DFT results

Compound, Symmetry, Functional, Result
Ce2O4SiTe, "Pbcm, No. 57", r²SCAN+U, per-axis rms displacement of Ce atoms from equilibrium at 298 K 0.081 Å; per-axis rms displacement of Si atoms from equilibrium at 298 K 0.067 Å; per-axis rms displacement of O atoms from equilibrium at 298 K 0.084 Å; per-axis rms displacement of Te atoms from equilibrium at 298 K 0.089 Å
Li4Be3(AsO4)3Cl, P-43n, r²SCAN, per-axis rms displacement of Li atoms from equilibrium at 298 K 0.114 Å; per-axis rms displacement of Be atoms from equilibrium at 298 K 0.082 Å; per-axis rms displacement of As atoms from equilibrium at 298 K 0.070 Å; per-axis rms displacement of O atoms from equilibrium at 298 K 0.089 Å; per-axis rms displacement of Cl atoms from equilibrium at 298 K 0.123 Å
Mg2MnO8P2, "P21/c, No. 14", r²SCAN+U, per-axis rms displacement of Mg atoms from equilibrium at 298 K 0.085 Å; per-axis rms displacement of Mn atoms from equilibrium at 298 K 0.085 Å; per-axis rms displacement of P atoms from equilibrium at 298 K 0.072 Å; per-axis rms displacement of O atoms from equilibrium at 298 K 0.093 Å
Ca3Ta2O8, I41/a, r²SCAN, per-axis rms displacement of Ca atoms from equilibrium at 298 K 0.084 Å; per-axis rms displacement of Ta atoms from equilibrium at 298 K 0.060 Å; per-axis rms displacement of O atoms from equilibrium at 298 K 0.086 Å
marcasite-type FeP2, "Pnnm, No. 58", r²SCAN, per-axis rms displacement of Fe atoms from equilibrium at 298 K 0.047 Å; per-axis rms displacement of P atoms from equilibrium at 298 K 0.056 Å
Al2Mg2SSe4, "P-3m1, No. 164", r²SCAN+rVV10, per-axis rms displacement of Mg atoms from equilibrium at 298 K 0.116 Å; per-axis rms displacement of Al atoms from equilibrium at 298 K 0.103 Å; per-axis rms displacement of Se atoms from equilibrium at 298 K 0.104 Å; per-axis rms displacement of S atoms from equilibrium at 298 K 0.098 Å
LiAgMnI4, I-4, r²SCAN+U+rVV10, per-axis rms displacement of Li atoms from equilibrium at 298 K 0.208 Å; per-axis rms displacement of Ag atoms from equilibrium at 298 K 0.227 Å; per-axis rms displacement of Mn atoms from equilibrium at 298 K 0.184 Å; per-axis rms displacement of I atoms from equilibrium at 298 K 0.186 Å
Cs2LiVO4, Cmc21, r²SCAN, per-axis rms displacement of Cs atoms from equilibrium at 298 K 0.140 Å; per-axis rms displacement of Li atoms from equilibrium at 298 K 0.133 Å; per-axis rms displacement of V atoms from equilibrium at 298 K 0.109 Å; per-axis rms displacement of O atoms from equilibrium at 298 K 0.142 Å
ErOF, R-3m, r²SCAN, per-axis rms displacement of Er atoms from equilibrium at 298 K 0.061 Å; per-axis rms displacement of O atoms from equilibrium at 298 K 0.071 Å; per-axis rms displacement of F atoms from equilibrium at 298 K 0.086 Å
CoO14S2Te2Y2, "P-1, No. 2", r²SCAN+U, per-axis rms displacement of Y atoms from equilibrium at 298 K 0.083 Å; per-axis rms displacement of Co atoms from equilibrium at 298 K 0.085 Å; per-axis rms displacement of Te atoms from equilibrium at 298 K 0.086 Å; per-axis rms displacement of S atoms from equilibrium at 298 K 0.087 Å; per-axis rms displacement of O atoms from equilibrium at 298 K 0.112 Å
Mg3ZnO4, Pm-3m, r²SCAN, per-axis rms displacement of Mg atoms from equilibrium at 298 K 0.065 Å; per-axis rms displacement of Zn atoms from equilibrium at 298 K 0.066 Å; per-axis rms displacement of O atoms from equilibrium at 298 K 0.065 Å
KNaO5PrTa, "P4/nmm, No. 129", r²SCAN, per-axis rms displacement of K atoms from equilibrium at 298 K 0.160 Å; per-axis rms displacement of Na atoms from equilibrium at 298 K 0.095 Å; per-axis rms displacement of Pr atoms from equilibrium at 298 K 0.074 Å; per-axis rms displacement of Ta atoms from equilibrium at 298 K 0.068 Å; per-axis rms displacement of O atoms from equilibrium at 298 K 0.098 Å
HfZrSeS5, Pm, r²SCAN+rVV10, per-axis rms displacement of Hf atoms from equilibrium at 298 K 0.080 Å; per-axis rms displacement of Zr atoms from equilibrium at 298 K 0.080 Å; per-axis rms displacement of Se atoms from equilibrium at 298 K 0.099 Å; per-axis rms displacement of S atoms from equilibrium at 298 K 0.095 Å
Dy2HfS5, "Pnma, No. 62", r²SCAN, per-axis rms displacement of Dy atoms from equilibrium at 298 K 0.079 Å; per-axis rms displacement of Hf atoms from equilibrium at 298 K 0.071 Å; per-axis rms displacement of S atoms from equilibrium at 298 K 0.080 Å
La2ReO5, I4/m, r²SCAN, per-axis rms displacement of La atoms from equilibrium at 298 K 0.071 Å; per-axis rms displacement of Re atoms from equilibrium at 298 K 0.059 Å; per-axis rms displacement of O atoms from equilibrium at 298 K 0.084 Å
Cs3H5Zn, "I4/mcm, No. 140", r²SCAN, per-axis rms displacement of Cs atoms from equilibrium at 298 K 0.184 Å; per-axis rms displacement of Zn atoms from equilibrium at 298 K 0.154 Å; per-axis rms displacement of H atoms from equilibrium at 298 K 0.233 Å
As2BaIn2, "P2/m, No. 10", r²SCAN+rVV10, per-axis rms displacement of Ba atoms from equilibrium at 298 K 0.111 Å; per-axis rms displacement of In atoms from equilibrium at 298 K 0.104 Å; per-axis rms displacement of As atoms from equilibrium at 298 K 0.097 Å
BaPdS2, "Cmcm, No. 63", r²SCAN+rVV10, per-axis rms displacement of Ba atoms from equilibrium at 298 K 0.120 Å; per-axis rms displacement of Pd atoms from equilibrium at 298 K 0.100 Å; per-axis rms displacement of S atoms from equilibrium at 298 K 0.107 Å
Mg4VO5, I4/m, r²SCAN+U, per-axis rms displacement of Mg atoms from equilibrium at 298 K 0.064 Å; per-axis rms displacement of V atoms from equilibrium at 298 K 0.053 Å; per-axis rms displacement of O atoms from equilibrium at 298 K 0.063 Å
MgO2V, "Fd-3m, No. 227", r²SCAN+U, per-axis rms displacement of Mg atoms from equilibrium at 298 K 0.064 Å; per-axis rms displacement of V atoms from equilibrium at 298 K 0.057 Å; per-axis rms displacement of O atoms from equilibrium at 298 K 0.065 Å
GaMoO3, "C2/c, No. 15", r²SCAN+U, per-axis rms displacement of Ga atoms from equilibrium at 298 K 0.073 Å; per-axis rms displacement of Mo atoms from equilibrium at 298 K 0.067 Å; per-axis rms displacement of O atoms from equilibrium at 298 K 0.088 Å
Cd2MgO3, "Cmc21, No. 36", r²SCAN, per-axis rms displacement of Mg atoms from equilibrium at 298 K 0.092 Å; per-axis rms displacement of Cd atoms from equilibrium at 298 K 0.107 Å; per-axis rms displacement of O atoms from equilibrium at 298 K 0.102 Å
BaCO3, "R3m, No. 160", r²SCAN, per-axis rms displacement of Ba atoms from equilibrium at 298 K 0.097 Å; per-axis rms displacement of C atoms from equilibrium at 298 K 0.098 Å; per-axis rms displacement of O atoms from equilibrium at 298 K 0.122 Å
CdZnSi2As4, I-4, r²SCAN, per-axis rms displacement of Cd atoms from equilibrium at 298 K 0.113 Å; per-axis rms displacement of Zn atoms from equilibrium at 298 K 0.110 Å; per-axis rms displacement of Si atoms from equilibrium at 298 K 0.086 Å; per-axis rms displacement of As atoms from equilibrium at 298 K 0.089 Å